Computed values

TM predicts that Al$_{3}$Ru$_{2}$ [P$\bar{3}$m1] has a DOS within ~0.2 eV of E$_{F}$ of 0.361 states/eV per atom. SCAN+rVV10 predicts that chalcopyrite CdGeP$_{2}$ [I$\bar{4}$2d] ((001) in-plane biaxial strain of -1%) has a strain energy of 1.623 meV/atom and an average in-plane stress (σ$_{xx}$ + σ$_{yy}$)/2 (tensile > 0) of -1.147 GPa. HSE06 gives Ba$_{2}$Ag$_{2}$SO$_{3}$ [Fmmm] a bulk modulus of 74 GPa. HSE06 gives Y$_{2}$ScGaN$_{4}$ [Pmmm] (using the Y$_{2}$ScInN$_{4}$ cell parameters) a calculated smallest valence-to-conduction band gap at the same k-point of 1.424 eV. LAK predicts that MgYRhCu [F$\bar{4}$3m] has a calculated energy band gap of 0.00 eV. r2SCAN+SOC gives YHfAu$_{4}$ [P4/mmm] a formation energy of -0.79 eV atom⁻¹. PBEsol gives Ga$_{2}$SiSe [I$\bar{4}$2d] a m$_{h}$* (harmonic average over directions) of 0.170 m0, a Voigt–Reuss–Hill shear modulus of 34.38 GPa, a Hill-averaged Young's modulus of 87.02 GPa, a stiffness matrix element C11 of 92.19 GPa and a stiffness matrix element C12 of 48.56 GPa. HISS predicts that PbHg$_{3}$S$_{2}$Te$_{2}$ [R3m] has a calculated energy band gap of 0.00 eV. SevenNet-l3i5 (machine-learned potential) predicts that KCuO [I4/mmm] ((001) in-plane biaxial strain of -1.5%) has a strain energy of 2.240 meV/atom and an average in-plane stress (σ$_{xx}$ + σ$_{yy}$)/2 (tensile > 0) of -1.215 GPa. r²SCAN predicts that CaZr2Pt2 [I4/mmm] has an electron-phonon resistivity at 300 K of 20.0 μΩ·cm. r2SCAN+D3(BJ) predicts that He [Pm$\bar{3}$n] (remark: doubtful: two programs disagree under rVV10) has an atomic volume of 43.8 Å³ per atom. HSE06 predicts that CoIrGe$_{2}$ [Pmc2$_{1}$] (remark: doubtful) has a calculated smallest valence-to-conduction band gap at the same k-point of 0.679 eV. r²SCAN predicts that Pt$_{6}$Al$_{2}$B [Fm$\bar{3}$m] has a formation energy of -0.59 eV atom⁻¹. GFN1-xTB (tight binding) predicts that Zr$_{2}$S [P6$_{3}$/mmc] has an atomic volume of 24.8 Å³ per atom. When CdSe (wurtzite, P63mc) is measured, the zone-centre TO phonon is 172 cm⁻¹ (E1 (E perpendicular to c)). r²SCAN gives CdSe [Fm-3m] (remark: without LO-TO splitting) a top zone-centre optical mode of 92 cm-1. HSE06 predicts that GeSiO4 [P2221] has a calculated smallest valence-to-conduction band gap at the same k-point of 6.561 eV.